Simulation summary

Si (elemental silicon), (Ge(Si)–Te(Si)) defect complex, charge +1, spin 1/2, about C3v symmetry, nucleus: Si with 3 Si at 2.33 to 2.34 Å and 1 Te at 2.64 Å, 4.39 Å from the atom with the most spin, mean of 3 alike by DD-PBE0 on HSE06 geometries (remark: probably depends on the cell's size; sensitive to the k-mesh; the isotropic part lacks core polarization) => ²⁹Si Fermi contact term -7.22 MHz, anisotropic HF interaction constant b for ²⁹Si (defined by A∥ = a + 2b) -8.55 MHz
4H-carborundum, (Cl(C)–Ti(Si)) defect complex, 4H polytype, charge 0, spin 1/2, on the quasi-cubic site of C and the quasi-cubic site of Si, about Cs symmetry, nucleus: Si with 3 C at 1.82 to 1.84 Å and 1 Cl at 2.24 Å, 3.84 Å from the atom with the most spin, mean of 2 alike by PBEsol on HSE06 geometries (remark: the ground state is unsure; the isotropic part lacks core polarization) => ²⁹Si Fermi contact term -21.6 MHz, anisotropic HF interaction constant b for ²⁹Si (defined by A∥ = a + 2b) -2.00 MHz
β-trisilicon tetranitride (space group #176), (Al(Si)–Ti(Si)) defect complex, charge 0, spin 1/2, about C1 symmetry, nucleus: Si with 4 N at 1.72 to 1.77 Å, 1.77 Å from the atom with the most spin, the higher in isotropic coupling's size of 2 such by PBEsol on HSE06 geometries (remark: the isotropic part lacks core polarization) => ²⁹Si Fermi contact term 15.8 MHz, anisotropic HF interaction constant b for ²⁹Si (defined by A∥ = a + 2b) 0.20 MHz
zinc-blende Si0.5Ge0.5 (space group #216), point defect Nb(Si), an ordered alloy, charge -1, spin 1, about Td symmetry, nucleus: Si with 4 Ge at 2.40 Å, 6.79 Å from the atom with the most spin, mean of 12 alike, the lower in isotropic coupling's size of 2 such by r2SCAN on HSE06 geometries (remark: the isotropic part lacks core polarization) => ²⁹Si Fermi contact term -0.77 MHz, anisotropic HF interaction constant b for ²⁹Si (defined by A∥ = a + 2b) -0.04 MHz